{"compound": "cubic Nb6PtAu", "space_group": "Pm-3", "method": "DFT (r2SCAN)", "Nb–Nb nearest-neighbor distance [Å]": 2.55, "Nb–Pt nearest-neighbor distance [Å]": 2.89, "Nb–Au nearest-neighbor distance [Å]": 2.91}
{"compound": "monoclinic NbIr2Te6", "space_group": "C2/m", "method": "r²SCAN+rVV10", "Ir–Te nearest-neighbor distance [Å]": 2.64, "Nb–Te nearest-neighbor distance [Å]": 2.73}
{"compound": "La2CuZrO6", "space_group": "P21/m", "method": "r²SCAN+U", "Cu–O nearest-neighbor distance [Å]": 1.98, "Zr–O nearest-neighbor distance [Å]": 2.08, "La–O nearest-neighbor distance [Å]": 2.35}
{"compound": "Fe6CoRh", "space_group": "Cmmm", "method": "DFT (r2SCAN)", "Fe–Co nearest-neighbor distance [Å]": 2.47, "Fe–Fe nearest-neighbor distance [Å]": 2.48, "Fe–Rh nearest-neighbor distance [Å]": 2.50}